Computed values

At the DD-PBE0 on HSE06 geometries level, C substituting for O complexed with Lu substituting for Hf in monoclinic HfO2 (space group P2_1/c, No. 14) (charge +2, spin 1/2, on the O site with 3 Hf at a mean 2.08 Å, about C1 symmetry) shows a total spin population on the C atoms of 0.54 electrons, a total spin population on the Hf atoms of 0.17 electrons, a total spin population on the Lu atoms of 0.00 electrons and a total spin population on the O atoms of 0.29 electrons.